Computed values

| Compound | Symmetry | Case | Functional | Remark | Result |
|---|---|---|---|---|---|
| am-Ga₂O₃ | - | O atom (bonded to 3 Ga; 3.12 Å from the defect) at interstitial H (charge -1; as H on metal; nearest metals Ga at 1.5 Å, Ga at 3.0 Å, Ga at 3.1 Å, Ga at 3.1 Å and Ga at 3.2 Å) | r²SCAN | not checked against measurements; a learned potential made the glass; usually not the lowest form at this charge; without the cell's charged background, about 0.2 eV higher per unit of positive charge; with the core hole its sign may differ | initial-state chemical shift of the O 1s binding energy from its mean in the defect-free film 0.06 eV; O 1s binding energy shift in the initial-state approximation, relative to the same atom without the defect -0.07 eV |
| am-InGaZnO₄ | - | In atom (neighbours O at 2.03, 2.10, 2.13, 2.13 and 2.30 Å; nearest metal Ga at 2.89 Å; 2.46 Å from the defect) at interstitial H (charge +1; as a hydroxyl; nearest metals In at 2.5 Å, Ga at 2.5 Å, Zn at 2.5 Å, In at 2.5 Å and In at 3.0 Å) | r2SCAN ΔSCF | not checked against measurements; a learned potential made the glass; without the cell's charged background, about 0.2 eV higher per unit of positive charge | indium 3d core-level binding energy minus its mean value in the film without defects 0.24 eV |
| clean Si(001)-2×1, strained by +3.0% in its plane | - | reaction P (adatom) + Si (top layer) → P (top layer) + Si (adatom) (an adatom's exchange into the top layer), 2.51 nm² cell | r2SCAN+rVV10 | a bare dimer is flat rather than buckled in some state; a structure isn't fully relaxed; its electronic state is in doubt; on this stretched face a flat dimer may be lower | zero-point energy difference between transition state and initial state -0.03 eV |
| gas-phase reaction Ir(C2H4)2Cp → Ir(C2H4)2 + Cp | - | - | r2SCAN-D4//PBE0-D3(BJ) | not checked against measurements | 298 K enthalpy of reaction 335.7 kJ mol⁻¹ |
| breaking of the Ge-Si bond in a cluster model of SiGe, Ge(SiH₃)F₂-SiH₃, on reaction with OH⁻ in the aqueous phase | - | associative pathway, 3 additional explicit waters, etchant concentration 1 mol/L | ωB97M-V/C-PCM//B3LYP-D4 | this method missed its lab check; no saddle was found, so a constrained structure stands in for it | ΔG of TS1 for Ge-O bond formation at 25 °C with respect to the separate reactants 26.0 kJ mol⁻¹ |
| vacancy left by removing one Ti atom from the Si/Ti-terminated (0001) surface of Mn₅Si₃-type Ti₅Si₃ | - | bulk-truncated surface, most stable termination | PBEsol | not checked against measurements; its lowest form is Si vacancy plus Si on Ti's site; uses lower magnetic states in which it wasn't relaxed | effective formation energy at 300 °C relative to the stoichiometric bulk crystal 1.54 eV |
| Ir single atom + V_Te(top) in free-standing 1H-MoTe₂ monolayer | - | at the top of the penetration barrier | r2SCAN+rVV10 | - | height above the mid-plane of the sheet -2.52 Å; Bader charge of Ir -0.57 e; Hirshfeld magnetic moment of Ir 0.40 μ_B; total magnetization 1 μ_B; r_min(Ir–Te) 2.46 Å; r_min(Ir–Mo) 2.58 Å |
| gaseous TeMe⁻ | - | anion of: methyltellurium | ωB97M-V//ωB97X-D3(BJ) | - | multiplicity of the electronic ground state 1 |
| gas-phase dissociation PH2(tBu) → PH(tBu) + H | - | - | CCSD(T)//ωB97X-D3(BJ) | not checked against measurements | bond strength (BDE, 0 K) 3.45 eV |
| CH₃CH(CH₃)NCHCH₃ adsorbed on the Al/Ni-terminated NiAl(110) surface | - | - | rev-vdW-DF2 | - | change in zero-point energy upon adsorption 0.05 eV; net adsorbate charge (Bader partitioning of the electron density) -0.14 e; work function shift on adsorption at 1 adsorbate per 0.94 nm² -1.55 eV; highest harmonic wavenumber of the adsorbate 3087 cm-1 |
| SiH₂OC(CH₃)(CHC(CH₃)(O))* on mixed Co/Si-terminated CoSi₂(110) | - | - | rev-vdW-DF2 | - | minimum adsorbate–surface C–Co distance 2.09 Å; minimum adsorbate–surface O–Si distance 1.72 Å; minimum adsorbate–surface C–Si distance 1.94 Å; minimum adsorbate–surface Si–Co distance 2.23 Å; shortest adsorbate-surface Si-Si bond length 2.36 Å; minimum adsorbate–surface H–Co distance 1.61 Å |
| otherwise H-covered Si(001)-2×1 | - | reaction SiH3CH3(g) → SiH3* + CH3* (dissociative adsorption; SiH3 goes to the Ge atom and CH3 to the Si atom) at the two atoms of one dimer (bare Si and bare Ge), 2.36 nm² cell | transition-state theory on rev-vdW-DF2//r2SCAN+rVV10 | r2SCAN+rVV10 missed its lab check on barriers | decadic logarithm of the rate per available site in 1/s, from the gas phase over the barrier, at 1 Torr and 400 °C -5.5; decadic logarithm of the rate per available site in 1/s, from the gas phase over the barrier, at 1 Torr and 600 °C -3.8; decadic logarithm of the rate per available site in 1/s, from the gas phase over the barrier, at 1 Torr and 800 °C -2.8; decadic logarithm of the rate per available site in 1/s, from the gas phase over the barrier, at 1 Torr and 1000 °C -2.0; lg(k/s⁻¹), adsorbed state → TS, at 400 °C 1.8; lg(k/s⁻¹), adsorbed state → TS, at 600 °C 4.1 |
| Si₃N₄ in non-crystalline form | - | one Ar atom, single-cell bottleneck in a ring containing 7 silicon and 7 nitrogen atoms, center-to-nearest-atom distance 1.15 Å in the pristine glass, closest approach 2.51 Å between Ar and N | PBE0-D3(BJ) on r2SCAN+rVV10 geometries | not checked against measurements; a learned potential made the glass; bonds of the glass change; a lower path may be missing | activation energy for permeation, from the gas phase to the top of the easiest path through the glass 7.00 eV; energy barrier for diffusion along the easiest path through the glass (highest point minus lowest-energy site) 5.95 eV |
| AlH₂(acac) adsorbed on the Al/Co-terminated (110) surface of CoAl | - | acac: acetylacetonate | r2SCAN+rVV10//rev-vdW-DF2 | the same calculation in rev-vdW-DF2 missed its lab check; some starts fell apart, so it may be short-lived; the slab's lower magnetic state isn't used | surface binding energy of the adsorbate, Eb (negative if bound) -4.02 eV; energy of formation from Al(s), CH₄(g), H₂O(g) and H₂(g) 0.90 eV |
| Li + Ir system (two neutral atoms in free space) | - | lowest state identified, atoms colliding head-on, vs. initial relative kinetic energy | scalar-relativistic PBE0 | not checked against measurements; lacks spin-orbit coupling, which matters here | closest-approach distance at 1 eV 1.562 Å; closest-approach distance at 3 eV 1.424 Å; closest-approach distance at 10 eV 1.197 Å; closest-approach distance at 30 eV 0.970 Å; closest-approach distance at 100 eV 0.736 Å |
| a-SiO₂ surface at a coverage of 4.1 OH/nm² | - | band of the bend of SiH bonded to two Cl and O (the lower in wavenumber of 2 such; one mode per cell) at the reacting site after the step O-H* + SiHCl3 → O-SiHCl2* + HCl, A_cell = 1.5 nm² | rev-vdW-DF2 | such values missed their lab check in r2SCAN+rVV10; one small patch, and a learned potential made the glass; the product may have lower forms | harmonic wavenumber 771 cm-1 |
| 3R-ZrCl₂ | - | - | rev-vdW-DF2 | - | d_min(Cl-Cl) 3.388 Å; shortest chlorine-zirconium distance 2.602 Å; d_min(Zr-Zr) 3.388 Å |
| tetragonal PbTiO3 | P4mm | Mo on Pb's site | G0W0 from r2SCAN + r2SCAN relaxation energies | less sure for a partly filled d or f shell; the host's gap is unsure; not converged with the cell's size; not checked against measurements | ε(4+/3+) − Ev 1.03 eV |
| Ti₃SiC₂ | P6₃/mmc, #194 | C-site Al | r²SCAN | not checked against measurements | heat of solution of aluminum (references: bulk Al, diamond-phase carbon) 5.88 eV |
| gaseous Sr(MeCp)2 | - | - | PBE0-D3(BJ) | - | minimum Sr-C distance from the central atom to a ligand 2.767 Å; longest Sr-C bond length, centre to ligand 2.779 Å; intrinsic atomic orbital partial charge on the central strontium 1.91 e; Bader partial charge on the Sr centre 1.52 e |
| Si(100)(2×1) with two Cl atoms per dimer (one on each Si) | - | etch step (*O)(*Si)(*SiCl)SiCl + HCl(g) → (*Si)(*SiCl)SiCl2···*OH (HCl adding across the Si-O back bond; O inserted in one of its back bonds), 1.18 nm² slab model | HSE06-D3(BJ)//r2SCAN+rVV10 | its k-points omit Γ, so the gap may be too wide | calculated electronic gap of the starting thin slab model, counting surface states 2.16 eV; E_HOMO (slab, before reaction, vs. vacuum) -6.61 eV; E_LUMO (slab, before reaction, vs. vacuum) -4.45 eV; calculated band gap of the thin slab at the transition state, including surface states 2.11 eV; calculated band gap of the thin slab with adsorbed products, including surface states 2.06 eV |
| the gas-phase dissociation HfPh(OMe)3⁻ → HfPh(OMe)2 + OCH3⁻ | - | - | ωB97M-V//ωB97X-D3(BJ) | not checked against measurements; the ion is at best metastable | ΔE_diss(0 K) 3.42 eV |
| Al(N(CH₃)₂)3F* → Al(N(CH₃)₂)3* + F* on the Al/Ir-terminated IrAl(110) surface | - | - | harmonic transition-state theory on optB88-vdW//rev-vdW-DF2 | the same calculation in rev-vdW-DF2 missed its lab check on barriers | base-10 logarithm of the forward reaction rate constant in s⁻¹ at 200 °C 3.6; base-10 logarithm of the forward reaction rate constant in s⁻¹ at 300 °C 5.4; base-10 logarithm of the forward reaction rate constant in s⁻¹ at 400 °C 6.7; log10 of the reverse rate constant in s⁻¹ at 300 °C, per site at unit coverages 6.1 |
| aqueous oxidation of the Ge-Ge bond of Ge(GeH3)(SiH3)(OH)-GeH3 (a cluster model of SiGe) by peracetic acid | - | 3 additional explicit water molecules, 1 M etchant, single-step oxidation | ωB97M-V/SMD//B3LYP-D4 | this method missed its lab check; B3LYP-D4 and ωB97M-V disagree, so the saddle may be misplaced; probably too high, as this functional overestimates saddles with a long O-O bond; ωB97M-V's barriers for Ge and SiGe are far above those from measured etch rates | gas-phase ΔEel part of the activation Gibbs energy at 25 °C 59.4 kJ mol⁻¹; implicit-solvent correction to the activation free energy at 25 °C 12.8 kJ mol⁻¹; ZPE part of the Gibbs barrier (25 °C) 2.5 kJ mol⁻¹; thermal enthalpy contribution to ΔG‡ at 25 °C 0.3 kJ mol⁻¹; contribution of the entropy of activation to ΔG‡ at 25 °C (−TΔS‡) 56.6 kJ mol⁻¹ |